| Compound | Space group | Case | Theory | Remark | Result |
|---|---|---|---|---|---|
| In4P3N | P-43m | - | r2SCAN meta-GGA | doubtful | D(E) averaged from about 0.4 eV below to about 0.4 eV above E_F 0.034 states/eV per atom |
| HfTiIr2Si4 | Pm, No. 6 | under +2% of biaxial strain in the (001) plane (on the ordered crystal's own axes) | DFT-LDA | - | D(E) averaged from about 0.4 eV below to about 0.4 eV above E_F 0.534 states/eV per atom |
| HfTaSe3Te | Pm, No. 6 | neutral selenium-site vacancy (site 3 of 6), 24-atom cell | r²SCAN+D3(BJ) | - | D(E) averaged from about 0.4 eV below to about 0.4 eV above E_F 0.357 states/eV per atom |
| Mg4InSb | R-3m, No. 166 | germanium substitutional on antimony, 1 in 4 | DFT-LDA | - | D(E) averaged from about 0.4 eV below to about 0.4 eV above E_F 0.193 states/eV per atom |
| Pd6ZnHg | P-6m2 | neutral Zn-on-Pd antisite (site 2 of 2), 24-atom cell | GGA-PBEsol | doubtful | D(E) averaged from about 0.4 eV below to about 0.4 eV above E_F 0.705 states/eV per atom |
| B5AlSb6 | P3m1 | - | r2SCAN meta-GGA | - | D(E) averaged from about 0.4 eV below to about 0.4 eV above E_F 0.089 states/eV per atom |
| SbNbS4 | P-6m2, No. 187 | titanium substitutional on niobium, 1 in 4 | r2SCAN meta-GGA | - | D(E) averaged from about 0.4 eV below to about 0.4 eV above E_F 0.403 states/eV per atom; electron spin polarization in an energy window around E_F 5.40 %; net spin magnetic moment per cell 2.373 μ_B; maximum spin magnetic moment on a single atom 0.430 μ_B |
| molybdenum mononitride | Amm2, No. 38 | tungsten substitutional on molybdenum, under -3% of biaxial strain in the (10-10) plane, 25% W | r²SCAN+rVV10 | - | D(E) averaged from about 0.4 eV below to about 0.4 eV above E_F 0.508 states/eV per atom |
| Li5Mg | P-62m, No. 189 | - | GGA-PBE | - | D(E) averaged from about 0.4 eV below to about 0.4 eV above E_F 0.447 states/eV per atom; polarization-averaged intraband plasma energy 5.919 eV; in-plane Drude plasma frequency 5.737 eV; free-carrier plasma energy in the c direction 6.268 eV; directionally averaged resistivity–mean free path product 11.16 10⁻¹⁶ Ω m²; product of resistivity and electron mean free path in the ab plane 11.60 10⁻¹⁶ Ω m² |
| SnSi4Ge5 | Cm, No. 8 | neutral germanium-site vacancy (site 4 of 5), 30-atom cell | PW91 | - | D(E) averaged from about 0.4 eV below to about 0.4 eV above E_F 0.202 states/eV per atom |
| MoPt2Si3 | Pmc21, No. 26 | zinc substitutional on silicon (next to 2 Mo, 4 Pt and 2 Si), 1 in 12 | GGA-PBE | - | D(E) averaged from about 0.4 eV below to about 0.4 eV above E_F 0.217 states/eV per atom |
| Hf3TiN4 | R-3m, No. 166 | carbon substitutional on nitrogen (next to 6 Hf), 25% C | GGA-PBE | - | D(E) averaged from about 0.4 eV below to about 0.4 eV above E_F 0.311 states/eV per atom |
| ScTiN2 | P4/mmm, No. 123 | - | r2SCAN meta-GGA | - | D(E) averaged from about 0.4 eV below to about 0.4 eV above E_F 0.287 states/eV per atom |
| Hf3ZrN4 | Pm-3m, No. 221 | tin substitutional on zirconium, 1 in 4 | DFT-LDA | - | D(E) averaged from about 0.4 eV below to about 0.4 eV above E_F 0.316 states/eV per atom |
| ZrN | Immm | under +3% of biaxial strain in the (110) plane | GGA-PBE | - | D(E) averaged from about 0.4 eV below to about 0.4 eV above E_F 0.333 states/eV per atom |
| C40 vanadium disilicide | - | - | GGA-PBEsol | - | D(E) averaged from about 0.4 eV below to about 0.4 eV above E_F 0.464 states/eV per atom |
| LuZrPt3Au | Cm, No. 8 | - | r2SCAN meta-GGA | - | D(E) averaged from about 0.4 eV below to about 0.4 eV above E_F 0.428 states/eV per atom |
| copper | - | - | r2SCAN meta-GGA | - | D(E) averaged from about 0.4 eV below to about 0.4 eV above E_F 0.316 states/eV per atom |
| NbMoGe4 | Pmc21, No. 26 | neutral niobium-site vacancy, 24-atom cell | GGA-PBEsol | - | D(E) averaged from about 0.4 eV below to about 0.4 eV above E_F 0.395 states/eV per atom |
| tetragonal WSi2 | I4/mmm | Ni substituting for Si, under -3.6% of biaxial strain in the (001) plane, 25% Ni | GGA-PBEsol | - | D(E) averaged from about 0.4 eV below to about 0.4 eV above E_F 0.786 states/eV per atom |
| TaMo2N3 | Pmm2, No. 25 | - | GGA-PBEsol | - | D(E) averaged from about 0.4 eV below to about 0.4 eV above E_F 0.435 states/eV per atom |
| TaNbC2 | P4/mmm | - | vdW-DF-cx | - | D(E) averaged from about 0.4 eV below to about 0.4 eV above E_F 0.337 states/eV per atom |
| NaCl-type cadmium selenide | - | - | GGA-PBE | doubtful | D(E) averaged from about 0.4 eV below to about 0.4 eV above E_F 0.177 states/eV per atom |
| TiPtSe4 | P-3m1, No. 164 | neutral selenium-site vacancy (next to 3 Ti), 24-atom cell | r²SCAN+rVV10 | - | D(E) averaged from about 0.4 eV below to about 0.4 eV above E_F 0.393 states/eV per atom |